Within DFT-r2SCAN, BaMgS2 in Pnma is found to have a volume of 26.4 Å³ per atom.